Simulation summary

Task: estimate the MS2 result for a (11-20)-oriented magnesium germanium nitride surface [P3m1, #156] (9.6 Å thick film).
Answer: valence band maximum below the vacuum level 4.91 eV

Task: estimate the DFT-LDA result for a (11-20)-oriented Ni<sub>4</sub>InSb surface [P-6m2, #187] (8.6 Å thick film) (remark: doubtful: it includes the strain energy of another functional's geometry).
Answer: surface energy per unit area 1.53 J/m2

Task: estimate the r2SCAN meta-GGA result for Ga10AlInP10As2 [P1].
Answer: computed VBM–CBM gap 0.81 eV

Task: estimate the DFT (PBEsol) result for neutral antisite Sn on the Si sublattice (site 1 of 2) in SnSi<sub>2</sub>Ge<sub>3</sub> [P3m1, #156] (24-atom host supercell, chemical potentials taken from the elemental phases).
Answer: defect formation enthalpy ΔH<sub>f</sub> 0.04 eV

Q: What does DFT (PBEsol) give for a Si-on-Ge substitution in dinickel germanide [P6<sub>3</sub>/mmc, #194] (sublattice concentration 1/12)?
A: The energy of substitution is -0.69 eV.

Task: estimate the DFT (PBE) result for a (110)-oriented aluminum tantalate surface [I4<sub>1</sub>md, #109] (4.6 Å thick film).
Answer: electron affinity (EA) 4.13 eV

Q: What does DFT-LDA give for a Cr-on-Fe substitution in Co<sub>4</sub>Al<sub>3</sub>Fe [Im-3m, #229] (sublattice concentration 1/4)?
A: The mean density of states in a window of roughly ±0.4 eV centred on E<sub>F</sub> is 0.688 states/eV per atom, the spin polarization near E<sub>F</sub> is 14.50 %, the total magnetization of the cell is 17.96 μB and the maximum spin magnetic moment on a single atom is 2.621 μB.

Q: What does DFT-LDA give for LaYH<sub>6</sub>O<sub>6</sub> [P-6, #174]?
A: The conduction-band effective mass is 0.55 m₀.

Task: estimate the DFT (PBEsol) result for a (11-20)-oriented WC-type vanadium carbide surface (9.8 Å thick film).
Answer: surface energy per unit area 2.80 J/m2
Measurements on VC (Fm-3m) find a mean surface energy of 1.35 J/m².

Task: estimate the DFT (PBE) result for an Au-on-Ru substitution (site 5 of 6) in Ru<sub>2</sub>PtAg [P3m1, #156] (Au doping level: 16.7%).
Answer: mean density of states in a window of roughly ±0.4 eV centred on E<sub>F</sub> 0.713 states/eV per atom

Q: What does DFT (PBEsol) give for an In-on-Hg substitution (next to 3 Sb) in K<sub>2</sub>Hg<sub>2</sub>BiSb [P-6m2, #187] (sublattice concentration 1/8) (remark: doubtful: the moment doesn't fit the electron count, so bands are partly filled on this k-mesh)?
A: The computed HOMO-LUMO gap is 0.000 eV.

Task: estimate the DFT (PBE) result for Sn<sub>3</sub>SiGe<sub>2</sub>C<sub>6</sub> [Cm, #8] (remark: doubtful).
Answer: conduction-band effective mass 0.32 m₀

Task: estimate the DFT (PBE) result for a neutral La vacancy in LaScH4 [R-3m] (24-atom cell, from the pure elements).
Answer: defect formation enthalpy ΔH<sub>f</sub> 2.88 eV

Task: estimate the HSE06 hybrid DFT result for a (11-20)-oriented SrZn<sub>2</sub>As<sub>2</sub> surface [P-3m1, #164] (8.5 Å thick film).
Answer: computed E<sub>g</sub> (direct) 1.474 eV

Q: What does DFT-LDA give for a (11-20)-oriented Cd<sub>4</sub>HgS<sub>5</sub> surface [R3m, #160] (6.3 Å thick film)?
A: The valence band maximum below the vacuum level is 5.97 eV.

Task: estimate the DFT (PBE) result for a neutral Y-site vacancy (next to 3 Ge) in Y<sub>10</sub>Ge<sub>3</sub>Si<sub>3</sub> [P-62m, #189] (32-atom simulation cell).
Answer: mean radial shift ⟨Δr⟩ of the defect's first neighbours (negative if inward) 0.101 Å and displacement d<sub>max</sub> of the most displaced host atom 0.205 Å